## 3C-silicon carbide, vacant silicon site (Va_{Si}), 3C polytype, charge +1, spin 1/2, about C2v symmetry, nucleus: C with 4 Si at 1.88 to 1.89 Å, 2.93 Å from the atom with the most spin, mean of 2 alike
DFT-HSE06 results
remark: a lower, rearranged state exists; the state is in doubt; may be spin-contaminated
isotropic ¹³C hyperfine coupling constant: 16.4 MHz
¹³C anisotropic hyperfine parameter b (A∥ = a + 2b): 4.21 MHz
Voronoi spin population of the atom: 0.039 electrons
local s-channel spin population (PAW-sphere projection): 0.003 electrons
p-orbital spin population in the atom's PAW sphere: 0.022 electrons

## diamond (carbon), substitutional aluminum impurity (Al_{C}), charge +1, spin 1, about C3v symmetry, nucleus: C with 4 C at 1.50 to 1.56 Å, 1.5 Å from the atom with the most spin, mean of 6 alike
r2SCAN on HSE06 geometries results
remark: probably depends on the cell's size; in a test radical the isotropic part was over 25% off the all-electron value
isotropic ¹³C hyperfine coupling constant: -2.12 MHz
¹³C anisotropic hyperfine parameter b (A∥ = a + 2b): 1.57 MHz